First-principles data

At the N12 level, As2SSe2 [R-3m, #166] (remark: doubtful: it includes the strain energy of another functional's geometry) shows a formation energy of -0.07 eV per atom.